Computed values

gas-phase reaction Al(C2H5)2I → Al(C2H5)I + C2H5 / a collision-limit estimate on r²SCAN-D4//PBE0-D3(BJ) with Lindemann falloff (remark: not checked against measurements) / common logarithm of an upper bound to k in s⁻¹ at 300 °C, N2 bath gas at 100 Pa -5.3
Sn-doped SiGe (F-43m, 8.7×10²⁰ cm⁻³, 3.7% of Si sites substituted), periodically doped ordered alloy, neutral impurities, r2SCAN cell parameters from before doping, excluding SOC / DFT-r2SCAN (remark: not checked against measurements) / doped-to-undoped conduction band velocity ratio at the filling level for one electron per dopant, corrected for supercell band folding 1 / unfolded CB spectral weight at EF assuming 1 e⁻ per dopant 99 % / Sn character of the conduction band at the Fermi level corresponding to one electron per dopant 1.7 % / replaced-atom character of the undoped conduction band at the energy corresponding to a filling of one electron per dopant 1.7 %
(-111)-oriented monoclinic HfO2 after surface hydroxylation (2.3 × 10¹⁴ terminal and 2.3 × 10¹⁴ bridging OH groups/cm²), surface Hf atom (bonded to 6 O, and to Co of the adsorbate; 1.6 Å below the adsorbate-free surface's top heavy atom) beside intact adsorbed CoCp(CO)2, coverage = 0.76/nm2 / r²SCAN ΔSCF on r²SCAN+rVV10 geometries (remark: its lab check passed, but had no case like this; a bond of the surface opens; less sure, as electrons probably drifted into a level that the hole pulls down; less sure for a transition metal in a compound) / Hf 4f7/2 binding energy shift relative to the substrate peak 0.03 eV / ΔBE_final(Hf 4f7/2) vs. substrate peak -0.22 eV
Al (Fm-3m), Ca on Al's site at the top of the slip by 1/6[11-2] on (111) / RPBE on r²SCAN geometries (remark: not checked against measurements) / segregation energy at the site closest to the fault plane (negative = bound) -0.275 eV
the aqueous cleavage of the Si-O bond of Si(OH)3-OSi(OH)3 (a cluster model of SiO2) by HF2⁻, 6 further explicit waters, etchant at 1 mol/L, associative path / ωB97M-V/C-PCM//B3LYP-D4 (remark: this method missed its lab check) / free energy of the pre-reaction complex with respect to the isolated reactants at 25 °C -0.1 kJ/mol / first transition-state free energy referenced to the reactants at infinite separation (silicon–fluorine bond formation, 25 °C) 42.4 kJ/mol / ΔGIM relative to the sum of the isolated reactants (adduct intermediate, T = 25 °C) 19.1 kJ/mol / ΔG(separated reactants → TS2) for Si–O bond cleavage with transfer of hydrogen at 25 °C 42.1 kJ/mol / ΔGPC relative to isolated reactants (T = 25 °C) 2.6 kJ/mol
TaN (tantalum nitride) (P-62m), F bound to the Ta vacancy, most stable of the nonequivalent Ta vacancy sites / PBEsol on rescaled r²SCAN geometries (remark: not checked against measurements) / log10 of the vacancy concentration per host atom required to trap 50% of the F at 100 °C -26.5 / log10 of the vacancy concentration per host atom required to trap 50% of the F at 400 °C -15.1 / log10 of the vacancy concentration per host atom required to trap 50% of the F at 800 °C -9.8
oxygen vacancy with incorporated hydrogen near the interface between amorphous Al2O3 and the amorphous InGaZnO4 beneath it, 5.1 Å into the a-Al2O3 from interface 2 / DFT-HSE06 (remark: one site in one model; the passivant doesn't stay bonded at the defect; this method missed its lab check) / one third of the trace of the 27Al hyperfine tensor A, atom with the most spin, charge state +2 653.2 MHz
an isolated pair of neutral Ge and I atoms, lowest electronic state found / scalar-relativistic r²SCAN / highest occupied molecular orbital energy at a separation of 2.2 Å -3.95 eV
SiH3SiH2 adsorbed on Si-terminated Mo5Si3(110) / rev-vdW-DF2 (remark: this method missed its lab check) / E_form using SiH4 gas and H2 gas as references -1.42 eV
pristine p(2×2)-reconstructed Si(100) with buckled dimers, surface Si atom (bonded to H and 3 Si; 0.2 Å below the adsorbate-free surface's top heavy atom) beside reacted HBr (split into Br (on Si) and H (on Si)), coverage = 0.85/nm2 / r²SCAN+rVV10 (remark: other products may be lower) / length of the Si–H bond 1.49 Å / length of the shortest silicon–silicon bond 2.36 Å / longest Si–Si bond length 2.41 Å
BH3 adsorbed on Ru(0001), with a full layer of H in fcc hollows, coverage 0.99 per nm², intact / RPBE (remark: a bond of the surface opens) / shortest bond length between an H atom of the adsorbate and an Ru atom of the surface 1.73 Å
tetragonal MoSi2(110) surface (Mo/Si-terminated) containing one Cu-on-Mo point defect 0.1 Å deep / RPBE on rescaled rev-vdW-DF2 geometries (remark: the same calculation in rev-vdW-DF2 missed its lab check on pure metals) / substitution energy of Cu for Mo relative to bulk Cu and bulk Mo 0.50 eV / impurity segregation energy, E(this site) − E(same site type 4.6 Å deep) -2.61 eV